Computed values

## cubic RhCo3N in Pm-3m, O substituting for N, site fraction 1/8
PBEsol+DMFT results
largest local d moment surviving at long times in the paramagnet: 0.904 μB
largest instantaneous d-shell magnetic moment: 1.656 μB

## CoPt in P21/m
PBEsol+DMFT results
largest local d moment surviving at long times in the paramagnet: 1.287 μB
largest instantaneous d-shell magnetic moment: 1.797 μB
quasiparticle mass enhancement factor m*/m_b: 2.721

## MnFe2F8 in I-42m, (101) surface, 8.7 Å film
PBEsol+DMFT results
remark: not the ground state
largest local d moment surviving at long times in the paramagnet: 4.908 μB
largest instantaneous d-shell magnetic moment: 4.917 μB

## Hf2CrRh in P4/mmm
PBEsol+DMFT results
largest local d moment surviving at long times in the paramagnet: 0.972 μB
largest instantaneous d-shell magnetic moment: 2.192 μB
quasiparticle mass enhancement factor m*/m_b: 1.708

## tetragonal MnNi2 in I4_1/amd, (001) surface, 5.4 Å thick film
PBEsol+DMFT results
largest local d moment surviving at long times in the paramagnet: 3.780 μB
largest instantaneous d-shell magnetic moment: 3.885 μB

## Ir8Rh, (100) surface slab, around 8 Å thick, {110} surface in the parent cubic setting, substitutional Au on the outermost Ir sites
PBEsol+DMFT results
largest local d moment surviving at long times in the paramagnet: 0.151 μB
largest instantaneous d-shell magnetic moment: 1.270 μB
quasiparticle mass enhancement factor m*/m_b: 1.032

## layered perovskite distrontium ruthenate, Sc substituting for Ru, site fraction 1/5
PBEsol+DMFT results
largest local d moment surviving at long times in the paramagnet: 1.267 μB
largest instantaneous d-shell magnetic moment: 1.934 μB

## tetragonal IrCoZn in I4mm, Cu substituting for Co, site fraction 1/9
PBEsol+DMFT results
largest local d moment surviving at long times in the paramagnet: 0.490 μB
largest instantaneous d-shell magnetic moment: 1.493 μB

## tetragonal Nb4FeP in P4/mcc, neutral antisite P on the Fe sublattice, 24 atoms/cell
PBEsol+DMFT results
largest local d moment surviving at long times in the paramagnet: 0.276 μB
largest instantaneous d-shell magnetic moment: 1.794 μB

## trigonal CoPtCu4 in P-3m1, (10-10) surface, 4.5 Å thick film
PBEsol+DMFT results
largest local d moment surviving at long times in the paramagnet: 1.540 μB
largest instantaneous d-shell magnetic moment: 1.855 μB
quasiparticle mass enhancement factor m*/m_b: 4.266

## Mo3Ru in Pm-3n, Co substituting for Ru, 25% Co
PBEsol+DMFT results
largest local d moment surviving at long times in the paramagnet: 0.499 μB
largest instantaneous d-shell magnetic moment: 1.770 μB

## L12 MnPt3 in Pm-3m
PBEsol+DMFT results
largest local d moment surviving at long times in the paramagnet: 3.898 μB
largest instantaneous d-shell magnetic moment: 4.014 μB

## cubic Laves phase TaCo2, Al substituting for Co, site fraction 1/16
PBEsol+DMFT results
largest local d moment surviving at long times in the paramagnet: 0.247 μB
largest instantaneous d-shell magnetic moment: 1.499 μB

## trigonal Co4Pd3Ni3 in P3m1, Zn substituting for Pd (site 3 of 3), 11.1% Zn-doped
PBEsol+DMFT results
largest local d moment surviving at long times in the paramagnet: 1.387 μB
largest instantaneous d-shell magnetic moment: 1.811 μB

## monoclinic vanadium sesquioxide (V2O3) in C2/m
PBEsol+DMFT results
largest local d moment surviving at long times in the paramagnet: 1.314 μB
largest instantaneous d-shell magnetic moment: 1.937 μB
quasiparticle mass enhancement factor m*/m_b: 3.687

## tetragonal HfRhPtIn in I-4m2, (100) surface, 4.2 Å thick film
PBEsol+DMFT results
largest local d moment surviving at long times in the paramagnet: 0.040 μB
largest instantaneous d-shell magnetic moment: 1.172 μB
quasiparticle mass enhancement factor m*/m_b: 1.021

## cubic HfCrFeAl in F-43m
PBEsol+DMFT results
largest local d moment surviving at long times in the paramagnet: 2.836 μB
largest instantaneous d-shell magnetic moment: 3.194 μB

## cubic Mn4C in Pm-3m, P substituting for C, site fraction 1/7
PBEsol+DMFT results
largest local d moment surviving at long times in the paramagnet: 3.972 μB
largest instantaneous d-shell magnetic moment: 4.057 μB

## MnCo2Zn in Fm-3m
PBEsol+DMFT results
largest local d moment surviving at long times in the paramagnet: 2.980 μB
largest instantaneous d-shell magnetic moment: 3.260 μB

## TaRh2Ga in P4/mmm
PBEsol+DMFT results
largest local d moment surviving at long times in the paramagnet: 0.027 μB
largest instantaneous d-shell magnetic moment: 1.210 μB
quasiparticle mass enhancement factor m*/m_b: 1.047

## ε-iron monosilicide
PBEsol+DMFT results
largest local d moment surviving at long times in the paramagnet: 0.279 μB
largest instantaneous d-shell magnetic moment: 1.602 μB

## FeIr2Rh, (100) film, about 8 Å thick ({110} on the underlying tetragonal axes)
PBEsol+DMFT results
largest local d moment surviving at long times in the paramagnet: 2.597 μB
largest instantaneous d-shell magnetic moment: 2.823 μB

## α-TiPt, (110) surface, 4.7 Å thick film
PBEsol+DMFT results
largest local d moment surviving at long times in the paramagnet: 0.169 μB
largest instantaneous d-shell magnetic moment: 1.594 μB
quasiparticle mass enhancement factor m*/m_b: 1.161

## trigonal CoCu6Al3 in P3m1
PBEsol+DMFT results
largest local d moment surviving at long times in the paramagnet: 0.473 μB
largest instantaneous d-shell magnetic moment: 1.466 μB